[r2SCAN] Sc6AsO12 (space group #148): 3d-projected local density of states at the Fermi level per eV per scandium atom = 0.052, 4s-projected local density of states at the Fermi level per eV per arsenic atom = 0.002, 4p-projected local density of states at the Fermi level per eV per arsenic atom = 0.003, 2p-projected local density of states at the Fermi level per eV per oxygen atom = 0.60